Simulation summary

Q: What does HSE06 give for a titanium-for-scandium substitution in ordered Sc0.5In0.5N in Pmc2_1 (1/8 substitution) (remark: doubtful: it includes the strain energy of another functional's geometry)?
A: The substitution energy is 1.22 eV.

Q: What does r2SCAN give for the EuCuOSe (100) surface in P4/nmm (7.8 Å thick film)?
A: The density of states within about 0.2 eV of the Fermi level is 0.728 states/eV per atom, the spin polarisation near the Fermi level is 78.14 % and the largest spin moment on one atom is 6.258 μB.

Task: estimate the GFN1-xTB (tight binding) result for AlGa7P4As4 in P-1 (remark: doubtful: it includes the strain energy of another functional's geometry).
Answer: energy of mixing from Al2PAs and Ga2PAs in the C2/m structure -20.36 meV/atom

Task: estimate the SOGGA result for Cr substituting for Mo in Nb2MoSi2 in P4/mbm (1 in 6) (remark: doubtful).
Answer: net spin moment of the cell 1.159 μB

Q: What does PBEsol give for Cs2Ga2As2O in C2/m?
A: The elastic Debye temperature is 219.1 K.

Q: What does r2SCAN give for an indium-for-zinc substitution in MgCdZn2Te4 in Amm2 (1/8 substitution)?
A: The substitution energy is 1.07 eV.

Task: estimate the r2SCAN result for the Hf2ZrTaSi2 (110) surface in Fmm2 (6.7 Å thick film).
Answer: mean distance to the nearest neighbour 2.677 Å, distance between the film's outermost nuclei 5.465 Å and shortest distance between two atoms 2.569 Å

Q: What does r2SCAN give for the CaMg5Ag2 (100) surface in Immm (5.4 Å thick film) (remark: doubtful)?
A: The density of states within about 0.2 eV of the Fermi level is 0.443 states/eV per atom.

Q: What does WC give for the TaMo2 (110) surface in P4/mmm (6.7 Å thick film) (remark: doubtful: it includes the strain energy of another functional's geometry)?
A: The surface energy is 3.30 J/m².

Q: What does r2SCAN give for the (110) surface of MnFe3 in P4/mmm (5.9 Å film) (remark: doubtful: it includes the strain energy of another functional's geometry)?
A: The surface energy is 2.62 J/m².

Task: estimate the r2SCAN+rVV10 result for an aluminum-for-mercury substitution (site 1 of 2) in CuHg2GaS4 in I-4 (1/8 substitution).
Answer: computed widest gap near the Fermi level 0.322 eV and computed gap between filled and empty levels 0.000 eV

Task: estimate the r2SCAN+SOC result for a neutral platinum vacancy (site 2 of 4) in WPt9In2 in P4/mmm (24-atom supercell).
Answer: density of states within about 0.4 eV of the Fermi level 0.475 states/eV per atom

Q: What does HSE06+D3 give for TiSnSe4 in P2/c?
A: The computed smallest direct gap is 0.770 eV.

Task: estimate the PBEsol result for the ZrTa2NbN4 (110) surface in P4mm (4.4 Å thick film).
Answer: density of states within about 0.2 eV of the Fermi level 0.646 states/eV per atom

Task: estimate the HSE06 result for a mercury-for-aluminum substitution (next to 6 Al, 2 Cu, 2 Ti and 2 W) in Ti2WCuAl8 in Amm2 (1/24 substitution).
Answer: density of states within about 0.4 eV of the Fermi level 0.299 states/eV per atom

Q: What does BEEF-vdW give for the (11-20) surface of V2Fe in P-3m1 (8.1 Å film)?
A: The work function is 4.77 eV.

Task: estimate the LDA result for a neutral F vacancy in elpasolite Cs2NaBiF6 in Fm-3m (30-atom cell).
Answer: computed widest gap near the Fermi level 2.752 eV and computed gap between filled and empty levels 0.000 eV

Task: estimate the r2SCAN result for the Fe3Al2 (010) surface in Fdd2 (6.1 Å thick film) (remark: doubtful: the cells may differ in a second way, such as a distortion that only some of them made, so their differences needn't come from the stated change).
Answer: net moment 1.50 μB per atom

Q: What does HSE06 give for a neutral platinum vacancy (next to 2 Hf, 8 Pt and 2 Sc) in ScHfPt6 in P4/mmm (32-atom supercell)?
A: The density of states within about 0.4 eV of the Fermi level is 0.317 states/eV per atom.

Task: estimate the PBEsol+SOC result for MnRu5Al4 in P4/mmm.
Answer: density of states within about 0.2 eV of the Fermi level 0.719 states/eV per atom, largest spin moment on one atom 2.507 μB and largest orbital moment on one atom, in size 0.026 μB

Q: What does r2SCAN give for MgRuO3 in P6322?
A: The energy of formation is -1.72 eV per atom.

Task: estimate the PBEsol result for Sc2HfIr2 in P-3m1.
Answer: elastic constant C33 184.8 GPa, elastic constant C44 67.85 GPa, Poisson's ratio (Hill average) 0.329, longitudinal speed of sound in a polycrystal 4.434 km/s, transverse speed of sound in a polycrystal 2.241 km/s and elastic Debye temperature 278.8 K

Q: What does r2SCAN give for neutral antisite iron on the gallium sublattice in FeGaAl in I4mm (27-atom supercell)?
A: The net spin moment of the cell is 15 μB and the largest spin moment on one atom is 2.804 μB.

Q: What does PBEsol+SOC give for a neutral indium vacancy (site 3 of 6) in In6N5As in P3m1 (36-atom supercell) (remark: doubtful: the moment doesn't fit the electron count, so bands are partly filled on this k-mesh)?
A: The net spin moment of the cell is 1.38 μB, the largest spin moment on one atom is 0.327 μB and the largest orbital moment on one atom, in size is 0.001 μB.